Calculated properties

Cl4Te (space group C2/c)
functional: MS2
computed band gap: 3.31 eV

orthopyroxene-type GeMnO3
functional: PBE0
computed band gap: 3.53 eV